First-principles data

r2SCAN+rVV10 gives C7H11NO4 (P21, monoclinic) a conduction-band effective mass of 6.10 m_0.
r2SCAN+rVV10 gives BaCa2F (barium calcium fluoride) (Fd-3m, cubic) a shortest Ca–F distance of 2.31 Å and a shortest Ba–Ca distance of 4.43 Å.
r2SCAN+U predicts that ScNi2SbO6 (R3, rhombohedral) has a number of electrons in occupied 5p states per Sb atom of 1.0, a barycentre of the filled part of the Sb 5p band referenced to the valence band edge E_v of -5.07 eV, a number of electrons in occupied 2p states per O atom of 5.1 and a barycentre of the filled part of the O 2p band referenced to the valence band edge E_v of -2.87 eV.
r2SCAN+rVV10 predicts that K4HCl3 (Cmmm, orthorhombic) has a shortest K–H distance of 2.98 Å and a shortest K–Cl distance of 3.07 Å.
HSE06 predicts that intermetallic FrRbAu2 (Amm2, orthorhombic) has a theoretical band-gap energy of 0.1 eV.
r²SCAN gives intermetallic SrMgAu4Zn2 (R-3m, rhombohedral) a shortest Mg–Au distance of 2.65 Å, a shortest Au–Zn distance of 2.68 Å and a shortest Sr–Au distance of 3.23 Å.
r2SCAN+rVV10 gives KCsSiTeS2 (C2/m, monoclinic) a number of electrons in occupied 5p states per Cs atom of 6.0, a barycentre of the filled part of the Cs 5p band referenced to the valence band edge E_v of -8.17 eV, a number of electrons in occupied 3p states per K atom of 6.0, a barycentre of the filled part of the K 3p band referenced to the valence band edge E_v of -13.59 eV, a number of electrons in occupied 3p states per Si atom of 2.3 and a number of electrons in occupied 5s states per Te atom of 1.8.
r2SCAN+rVV10 gives Y3Te2S (I4/mmm) a λ at the reflectance dip of 440 nm and a reflectance at the dip of 18 %.